When an O atom (neighbours Ga at 1.81 Å (which has 4 O), In at 2.06 Å (4 O), In at 2.15 Å (6 O); 3.75 Å from the defect) at interstitial H (charge -1; as H on metal; nearest metals In at 1.9 Å, In at 2.2 Å, Ga at 2.6 Å, Ga at 2.6 Å and Zn at 2.8 Å) in amorphous form of InGaZnO₄ is calculated with LAK on r²SCAN geometries (remark: such values missed their lab check; a learned potential made the glass; usually not the lowest form at this charge), the NQCC C_Q for ¹⁷O is 3.91 MHz and the quadrupolar asymmetry parameter ηQ is 0.39.